Crystal	Symmetry	System	Functional	Remark	Result
CoGeRe	No. 189	-	PBEsol	-	density of states N(E) averaged over approximately EF ± 0.2 eV 0.986 states/eV per atom; DOS spin polarization near EF -17.84 %; G_Hill 116.3 GPa; Young's modulus (Voigt–Reuss–Hill average) 304.7 GPa; C11 426.0 GPa; C12 200.1 GPa
Cd2Pb3S5	No. 139	-	LDA	-	average electron effective mass 0.23 mₑ
Al3Ga3N5Sb	No. 25	-	r2SCAN	-	volume 14 Å³ per atom
Fe2Mn2Pd3	No. 44	+6.75% shear strain between [100] and [010]	HSE06	-	calculated band gap Eg 0.0 eV
Mg2PbSe4Zn	No. 6	on the lattice of PbCd2ZnSe4	GW (G0W0 from r2SCAN)	-	calculated band gap Eg 2.1 eV
Hf4NiSb	No. 124	-	PBEsol+DMFT	-	largest lasting magnetic moment of any d shell in the paramagnetic regime 0.060 Bohr magnetons; maximum equal-time d-shell moment 1.075 Bohr magnetons; quasiparticle mass enhancement 1.034
CdGaLa	No. 194	-	HSE06	-	volume 26 Å³ per atom
Hf2N6NbSi3	No. 156	-	r2SCAN	-	volumetric mass density 8.915 g/cc; mean nearest-neighbor separation 2.014 Å; cell length a 2.853 Å; lattice parameter c 16.34 Å; mean bond length between the Si site and its 6 nearest neighbours 1.952 Å
AlAsIn2N2	No. 8	-	HSE06	-	density of states N(E) averaged over approximately EF ± 0.2 eV 0.071 states/eV per atom
AgCaSe2	No. 123	-	PBEsol	-	volume 23 Å³ per atom
Br2Cl2I2Rb2Te	No. 12	-3% uniaxial strain along [010]	r2SCAN	doubtful	average electron effective mass 0.51 mₑ
CdHg3Te7Zn3	No. 160	+2.4% biaxial strain in the (0001) plane, other dimensions held	Stillinger-Weber (force field)	-	total energy per atom referenced to zero strain 12.61 meV atom⁻¹; mean biaxial stress (tension positive) 2.570 GPa